DFT-LDA predicts that CrMoN$_2$ (space group P3m1, no. 156) has an E$_f$ of -0.87 eV atom⁻¹.
LAK predicts that a sheet of Sn4S5Se3 (space group Pm) (1 layer) (remark: doubtful: it includes the strain energy of another functional's geometry) has an E$_f$ of -0.41 eV atom⁻¹.
WC gives TiNbCu$_4$ (space group Amm2, no. 38) (remark: doubtful: it includes the strain energy of another functional's geometry) an E$_f$ of 0.03 eV atom⁻¹.
DFT (PBEsol) gives Sn$_4$S$_6$TeSe (space group R3m, no. 160) an E$_f$ of -0.37 eV atom⁻¹.